Simulation summary

crystal, space group, method, remark, result, measured
orthorhombic NbTa₂W₃, Amm2, r2SCAN meta-GGA, -, mass density 16.58 g/cm³; ⟨dNN⟩ 2.753 Å; a 3.207 Å; b-axis lattice constant 4.592 Å; unit-cell edge length c 13.68 Å; average distance from the Nb site to its 14 nearest neighbors 2.994 Å, -
monoclinic BaRa₃Pd₂O₆, C2, r2SCAN meta-GGA, -, mass density 8.392 g/cm³; ⟨dNN⟩ 2.287 Å; a 5.734 Å; b-axis lattice constant 13.54 Å; unit-cell edge length c 5.734 Å; conventional unit cell angle β 92.32 deg, -
tetragonal Mn₃FeAg₂Al₆, I4mm, DFT (PBEsol), -, mass density 6.128 g/cm³; ⟨dNN⟩ 2.556 Å; a 3.959 Å; unit-cell edge length c 20.69 Å; average bond length from Fe to its 8 closest atoms 2.494 Å; average bond length from Mn to its 8 closest atoms 2.532 Å, -
RbK4CuO2S, P4/mmm, r2SCAN meta-GGA, -, mass density 2.514 g/cm³; ⟨dNN⟩ 2.454 Å; a 5.204 Å; unit-cell edge length c 9.010 Å; average distance from the S site to its 12 nearest neighbors 3.532 Å, -
rhombohedral InGa₃N₂As₂, R3m, r2SCAN meta-GGA, -, mass density 5.832 g/cm³; ⟨dNN⟩ 2.168 Å; a 3.639 Å; unit-cell edge length c 37.38 Å; average distance from the N site to its 4 nearest neighbors 2.135 Å, -
orthorhombic V₂TaNbC₄, Pmm2, DFT (PBEsol), -, mass density 8.850 g/cm³; ⟨dNN⟩ 2.107 Å; a 3.042 Å; b-axis lattice constant 4.313 Å; unit-cell edge length c 6.061 Å; average distance from the V site to its 6 nearest neighbors 2.120 Å, -
orthorhombic La₂Cd₄Zn₂GaSn, C222, r2SCAN meta-GGA, -, mass density 7.327 g/cm³; ⟨dNN⟩ 2.833 Å; a 6.437 Å; b-axis lattice constant 11.39 Å; unit-cell edge length c 6.468 Å; average distance from the Cd site to its 5 nearest neighbors 2.726 Å, -
tetragonal Ti₂Ge, I4/mcm, r2SCAN meta-GGA, -, mass density 5.772 g/cm³; ⟨dNN⟩ 2.615 Å; a 6.185 Å; unit-cell edge length c 5.065 Å; min. NN distance for Ti 2.656 Å, -
orthorhombic TiIrPtFe, Pmmm, r2SCAN meta-GGA, doubtful, mass density 14.40 g/cm³; ⟨dNN⟩ 2.671 Å; a 3.683 Å; b-axis lattice constant 3.870 Å; unit-cell edge length c 3.973 Å; average distance from the Fe site to its 12 nearest neighbors 2.718 Å, -
tetragonal FeN, I4/mmm, DFT (PBEsol), -, mass density 7.216 g/cm³; ⟨dNN⟩ 2.001 Å; a 2.834 Å; unit-cell edge length c 4.003 Å; average distance from the Fe site to its 6 nearest neighbors 2.003 Å, -
orthorhombic AgPdO₂, Pmmm, r2SCAN meta-GGA, -, mass density 7.495 g/cm³; ⟨dNN⟩ 2.049 Å; a 3.001 Å; b-axis lattice constant 3.351 Å; unit-cell edge length c 5.426 Å, -
Ge2Zn3O5, Cm, HSE06 hybrid DFT, -, mass density 4.953 g/cm³; ⟨dNN⟩ 1.893 Å; a 12.51 Å; b-axis lattice constant 3.162 Å; unit-cell edge length c 9.116 Å; conventional unit cell angle β 128.4 deg, -
TaS, P63/mmc, DFT (PBEsol), -, mass density 11.83 g/cm³; ⟨dNN⟩ 2.496 Å; a 3.220 Å; unit-cell edge length c 6.660 Å; average distance from the Ta site to its 6 nearest neighbors 2.496 Å, TaS (phase not stated): density 9.2 g/cm³
cubic FeGa, Pm-3m, r2SCAN meta-GGA, -, mass density 8.210 g/cm³; ⟨dNN⟩ 2.546 Å; a 2.939 Å; average distance from the Fe site to its 8 nearest neighbors 2.546 Å, -
HfTiO4, I41/amd, r2SCAN meta-GGA, -, mass density 6.662 g/cm³; ⟨dNN⟩ 1.848 Å; a 6.735 Å; unit-cell edge length c 6.382 Å; average distance from the Ti site to its 4 nearest neighbors 1.801 Å, HfTiO4 (Pbcn): density 7.21 g/cm³
ZnAu2GeS2Se2, C2, r2SCAN meta-GGA, -, mass density 6.494 g/cm³; ⟨dNN⟩ 2.338 Å; a 11.53 Å; b-axis lattice constant 6.215 Å; unit-cell edge length c 6.538 Å; conventional unit cell angle β 124.6 deg, -